DFT results

orthorhombic Au₄GeSiSb₄ in No. 38, with the lattice vectors of Au₄PbSiSb₄ / DFT (PBEsol) (remark: doubtful) / density of states N(E) averaged over approximately E_F ± 0.2 eV 0.480 states/eV per atom
InAlAsSb in P3m1, +1.5% biaxial strain in the (10-10) plane / PBE+rVV10L / lowest zone-center optical phonon frequency (negative if imaginary) 42.22 cm-1